KAgSnF6 (P312) was studied in DFT-PBEsol, where its shear modulus (Hill average) equals 8.15 GPa, its Young's modulus (Hill average) equals 21.82 GPa, its elastic constant C11 equals 46.15 GPa, its elastic constant C12 equals 32.45 GPa and its elastic constant C13 equals 15.04 GPa.